Simulation summary

the reaction SiH3F* → SiH3* + F* on Si-terminated ZrSi2(021) (axes c < a < b); RPBE//rev-vdW-DF2 (remark: not checked against measurements); reaction energy for separately adsorbed reactants and products -0.85 eV
rhombohedral bismuth telluride in R-3m, Sb replacing Te, 6c lattice site, coordination shell of 3 bismuth and 2 tellurium atoms, mean distance 3.36 Å, atoms exchanged with pure elemental reservoirs; HSE (remark: not checked against measurements); formation energy with the Fermi level at midgap 0.72 eV; equilibrium charge state for a mid-gap Fermi level -1 e; energy of formation for net charge +1 with the electron chemical potential at the VBM 0.93 eV; energy of formation for net charge -1 with the electron chemical potential at the VBM 1.15 eV
H/InN(000-1), reaction H(g) + H* → H2(g) (abstraction by a radical) at a surface N atom, H adatoms at 0.75 per surface atom, 1.30 nm² cell; transition-state theory on rev-vdW-DF2//r2SCAN+rVV10 (remark: r2SCAN+rVV10 missed its lab check on barriers; a lower path may exist); log10 of the rate constant in s⁻¹ from the adsorbed state at 400 °C 11.9
β-Si3N4 in P63/m, interstitial O next to interstitial O, net spin 1 μB at charge -1 and 0 μB at charge -2; DD-r2SCAN (remark: such values missed their lab check); photon energy of vertical emission on electron capture at charge -1, if radiative 2.22 eV; E_opt (vertical), electron photoionization to the conduction band from charge -2 5.48 eV; vertical luminescence energy for valence-band hole capture, initial defect charge -2 1.47 eV; vertical optical transition energy for hole ionization at q = -1 4.73 eV
TiN (titanium nitride) in Fm-3m, ordered Co-for-Ti substitution (1 per 8 Ti sites), neutral Ti7CoN8 cell of symmetry Fm-3m, in tension along [100], other stresses relaxed; RPBE (remark: not checked against measurements; earlier instabilities weren't tested; the pure host has one before its peak); theoretical tensile strength, taken at the first true-stress peak 25.9 GPa; nominal tensile strain at the stress maximum 15 %; Δσ_ideal/σ_ideal(pure host) -8.7 %
dissociative ionization of gas-phase FeI(CO)3 by electron impact to give Fe(CO)3⁺ + I + 2e⁻; CCSD(T)//ωB97X-D3(BJ) (remark: not checked against measurements; some of this molecule's thresholds have a large triples correction; a ground state's spin is unsure); thermochemical threshold Eth(0 K) 9.71 eV
diamond-cubic Ge in Fd-3m, vacancy of Ge next to interstitial F, in its lowest form at each charge; HSE (remark: the spin is unsure; it may have changed its form); charge transition level ε(0/-1) relative to the VBM at -2% biaxial strain in the (001) plane, most favorable defect orientation 0.338 eV; charge transition level ε(0/-1) relative to the VBM at +2% biaxial strain in the (001) plane, most favorable defect orientation 0.136 eV
the reaction Al(CH3)3* → Al(CH3)2* + CH3* on Al-terminated RuAl(100) precovered with 2.5 (EtCp) per nm², 1.61 nm² cell; harmonic transition-state theory on r2SCAN+rVV10//rev-vdW-DF2 (remark: the same calculation in rev-vdW-DF2 missed its lab check on clean surfaces' barriers; the barrier may be far too high, as the path may not begin at the reactant's lowest pose; the saddle has no imaginary mode on a rigid slab; the layer rearranges into a higher form than its reference, and a lower one may exist; the search may have missed a lower arrangement of the layer); log10 of the forward rate coefficient in s⁻¹ at 200 °C 1.4; log10 of the forward rate coefficient in s⁻¹ at 300 °C 2.9; log10 of the forward rate coefficient in s⁻¹ at 400 °C 4.0
O_i near the Al2O3/4H-SiC(0001) interface, 0.4 Å into the amorphous Al2O3 from interface 2, the C face, (000-1), of 4H-SiC against Al2O3, bonded to 3 Si at charge +2, bonded to 2 Al + 1 C at charge -2; HSE (remark: one site in one model; a metastable level; includes a wider rearrangement of the stack; the defect moves or rebonds away from this site; this method missed its lab check); Fermi level above the 4H-SiC VBM at which charge states 0 and -2 have equal formation energy 0.73 eV; EC − E(0/-2) for 4H-SiC 2.41 eV; defect level (0/-2) above EV of a-Al2O3 3.14 eV; depth of the (0/-2) defect level below the conduction band edge of amorphous Al2O3 2.30 eV
SiO2(101) (α-cristobalite, 4.9 single silanols/nm²), reaction O-AlMe(OiPr)* + NH2 → O-AlMe(OCMe2)* + NH3 (hydrogen abstraction by a radical; following O-H* + AlMe2(OiPr) → O-AlMe(OiPr)* + CH4; the grafted Al is bonded to one O and one OH of the surface), calculated in a cell of 1.63 square nanometers; r2SCAN+rVV10 (remark: not checked against measurements; other bonds change too); E_rxn (non-interacting reactants to non-interacting products) -0.59 eV; E(adsorbed products before desorption) − E(separated reactants) -1.74 eV; ΔE for desorption of the volatile product 1.15 eV
AlN (aluminum nitride), Li–Ti defect pair (Li(Al)–Ti(Al)), charge -2, spin 1/2, about Cs symmetry, nucleus: Al with 4 N at 1.85 to 1.90 Å, 3.21 Å from the atom with the most spin, mean of 2 alike; HSE (remark: the isotropic part lacks core polarization); aluminum-27 A-tensor principal value closest to zero 7.74 MHz; aluminum-27 A-tensor principal value ranked second by magnitude 8.56 MHz; ²⁷Al principal hyperfine constant Aii (largest in magnitude) 10.7 MHz
single Cd atom on freestanding InSe monolayer with one Se vacancy in the top Se layer, transition state for permeation through the layer; r2SCAN+rVV10; energy penalty for distorting the sheet 2.75 eV
amorphous In-Ga-Zn oxide (In:Ga:Zn = 2:1:2), Zn atom (bonded to 3 O; to 4 O without the defect; 2.65 Å from the defect) at an O vacancy holding two H (charge 0; as two H on metals; the missing O was bonded to 2 In and 1 Zn; nearest metals Zn at 2.0 Å, In at 2.1 Å, Zn at 2.9 Å, In at 3.1 Å and Zn at 3.4 Å); HSE06 on r2SCAN geometries (remark: such values missed their lab check; a learned potential made the glass; includes a lasting rearrangement of the glass); C_Q(⁶⁷Zn) 47.6 MHz
zinc-blende SiGe, Mn replacing Si, an ordered alloy, charge -2, spin 5/2, about Td symmetry, nucleus: Si with 4 Ge at 2.39 to 2.40 Å, 7.88 Å from the atom with the most spin, mean of 12 alike; HSE (remark: the isotropic part lacks core polarization); Fermi-contact hyperfine coupling a for silicon-29 -0.52 MHz; anisotropic HF interaction constant b for ²⁹Si (defined by A∥ = a + 2b) -0.10 MHz
GeO2/Ge(001) interface, O atom (bonded to 3 Ge at 1.84 to 2.00 Å; 5.1 Å from the defect's centre; 1.9 Å into the amorphous GeO2 from the interface) at an O vacancy (charge 0; 4.9 Å into the amorphous GeO2 from the interface) in a stack; r2SCAN ΔSCF on HSE06 geometries (remark: atoms' shifts narrowly missed their lab check; one small model of the interface; atoms move off their sites; not converged with the cell's size); O 1s chemical shift from the average binding energy in the bulk-like region of the amorphous GeO2 in the absence of the defect 0.83 eV
O vacancy with 2 H atoms added near the interface between HfO2 and GaN(0001), 0.8 Å from the Ga-face GaN (0001) interface (interface 1) into the amorphous HfO2; HSE (remark: one site in one model; a metastable level; the passivant doesn't stay bonded at the defect; includes a wider rearrangement of the stack; this method missed its lab check); thermodynamic charge-state transition energy (+4/+3) from the valence band top of GaN 1.49 eV; thermodynamic charge-state transition energy (+3/+2) from the valence band top of GaN 0.72 eV; thermodynamic charge-state transition energy (+1/0) from the valence band top of GaN 0.58 eV
reaction SiH2Cl2* → SiH2Cl* + Cl* on Si-terminated MnP-type RhSi(011) (axes b < a < c) precovered with 4.4 CH2CHCH2 per nm², 1.58 nm² of surface per periodic cell; rev-vdW-DF2 (remark: this method missed its lab check on clean surfaces' barriers; the barrier may be too high, as the path starts above the reactants' lowest state; the layer rearranges into a higher form than its reference, and a lower one may exist); activation energy from the adsorbed reactant 2.44 eV; TS energy vs. gas-phase reactant 2.08 eV
Pb-doped Si3Ge (P-4m2, 1.04% of Si sites substituted, 3.8×10²⁰ cm⁻³), ordered (non-random) alloy, ordered array of neutral dopants, site adjacent to 2 Si and 2 Ge atoms, undoped-host r2SCAN cell, site point group C2v, SOC off; r²SCAN (remark: not checked against measurements; another form is close in energy, and other methods may prefer it); doping-induced valence band edge shift (aligned at the host cores) 0.037 eV; remaining spectral weight at the top of the valence band 96 %; Pb character of the VBM 2.8 %; doping-induced conduction band edge shift (aligned at the host cores) 0.003 eV; band-unfolding weight of the CBM state 99 %; Pb character at the bottom of the conduction band 0.5 %
C in Fd-3m, Al on C's site next to S on C's site, charge 0, spin 1/2, about Cs symmetry, nucleus: Al with 6 C at 1.74 to 2.33 Å and 1 S at 2.01 Å, part of the defect, 2.01 Å from the atom with the most spin; HSE (remark: the isotropic part lacks core polarization); ²⁷Al Fermi contact coupling A_iso 2.93 MHz; axial part b of the aluminum-27 hyperfine interaction (A∥ = A_iso + 2b) -0.39 MHz
short-circuited CoSi2(001)/Hf0.5Zr0.5O2(001)/CoSi2(001) capacitor with a ferroelectric Pca2_1 film and Si-terminated electrodes, 8 cation planes thick, ordered alloy, fluorite-type CoSi2 strained to fit the film, abrupt single-domain model, polarization counted from cubic fluorite, with 1/2 F added for each outermost cation at its top interface, polarized toward the top interface, at the interface that the polarization points toward; r2SCAN+rVV10 (remark: not checked against measurements; the electrode is strained by up to 5.1%); maximum height of the film's O atoms above its outermost cation plane 1.13 Å
α-alumina in R-3c, Co interstitial, charge 0, spin 1/2, about C1 symmetry, nucleus: Co with 4 O at 1.91 to 2.24 Å and 1 Al at 2.07 Å, part of the defect and with the most spin; r2SCAN on HSE06 geometries (remark: not checked against measurements; this charge is never the stable one); e²Qq/h (⁵⁹Co) -117 MHz
a-InGaZnO (In:Ga:Zn = 2:3:1), O atom (neighbours Ga at 1.86 Å (which has 4 O), In at 2.05 Å (5 O), Ga at 2.23 Å (5 O)), non-defective cell, melt-quench realization 6; r2SCAN ΔSCF (remark: not checked against measurements; a learned potential made the glass); O 1s core-level shift (CLS) from the mean O binding energy in the pristine film 0.12 eV
solid La(ptac)3(bipy), molecular solid, P-1, 2 f.u. per primitive cell, assumed isostructural with the cerium analogue; r2SCAN+rVV10//rev-vdW-DF2 (remark: the same calculation in rev-vdW-DF2 missed its lab check on differences between like compounds); ΔE_sub (static, no vibrations) 229.4 kJ mol⁻¹; estimated sublimation enthalpy ΔH_sub at 298 K (static ΔE_sub − 2RT) 224.5 kJ mol⁻¹
reaction Si2Cl6* → 2 SiCl3* on Ni-terminated δ-Ni2Si(100) (axes b < a < c) precovered with 3.8 CO per nm², 1.05 nm² of surface per periodic cell; harmonic transition-state theory on r2SCAN+rVV10//rev-vdW-DF2 (remark: the same calculation in rev-vdW-DF2 missed its lab check on clean surfaces' barriers; the layer rearranges into a higher form than its reference, and a lower one may exist; DFT didn't follow the whole path; may be too fast, as any rise to the separated fragments isn't counted); log10 of the forward rate coefficient in s⁻¹ at 200 °C -2.9; log10 of the forward rate coefficient in s⁻¹ at 300 °C -0.2; log10 of the forward rate coefficient in s⁻¹ at 400 °C 1.7; log10 of the reactive uptake coefficient at 300 °C, excluding site blocking by the layer -11.3